Ni4N (space group Pm-3m), -1.2% biaxial strain in the (001) plane by r²SCAN => lowest q = 0 optical phonon frequency ν_opt (minus sign if imaginary) 128.4 1/cm
BaMgS2O8 (space group No. 164) by GGA-PBEsol => lowest q = 0 optical phonon frequency ν_opt (minus sign if imaginary) -66.72 1/cm, average ε∞ 2.570, mean long-wavelength refractive index 1.603, Δn (ne − no) -0.029
CoPdAg2In (space group No. 156) by r²SCAN => lowest q = 0 optical phonon frequency ν_opt (minus sign if imaginary) 92.74 1/cm
AgTi4 (space group No. 139), under +3% shear between [100] and [001] by GGA-PBEsol => lowest q = 0 optical phonon frequency ν_opt (minus sign if imaginary) 94.98 1/cm
Ti2V3C4 (space group C2/m) by PET-OMAD-S (machine-learned potential) => lowest q = 0 optical phonon frequency ν_opt (minus sign if imaginary) 201.7 1/cm
Mg2SeTe (space group No. 122), +2.4% (001) biaxial strain by r²SCAN => lowest q = 0 optical phonon frequency ν_opt (minus sign if imaginary) 71.30 1/cm, average ε∞ 4.678, mean long-wavelength refractive index 2.163, Δn (ne − no) -0.013
In2Ga6Se7S (space group No. 156), +0.5% (0001) biaxial strain by rVV10 => lowest q = 0 optical phonon frequency ν_opt (minus sign if imaginary) 11.63 1/cm
Al5P4Sb (space group No. 44) by GGA-PBEsol => lowest q = 0 optical phonon frequency ν_opt (minus sign if imaginary) 65.70 1/cm
Li3CeBi2 (space group No. 164), -0.75% (10-10) biaxial strain by GGA-PBEsol => lowest q = 0 optical phonon frequency ν_opt (minus sign if imaginary) 66.03 1/cm
Ta4AlW5 (space group No. 123) by HSE => lowest q = 0 optical phonon frequency ν_opt (minus sign if imaginary) 41.15 1/cm
Pd2CuSn (space group No. 139), -1.5% (010) biaxial strain by MACE-MPA-0 (machine-learned potential) => lowest q = 0 optical phonon frequency ν_opt (minus sign if imaginary) 100.3 1/cm
NaLa2CsTe4 (space group No. 10), keeping the NaLa2TlTe4 lattice by MACE-MPA-0 (machine-learned potential) => lowest q = 0 optical phonon frequency ν_opt (minus sign if imaginary) 32.73 1/cm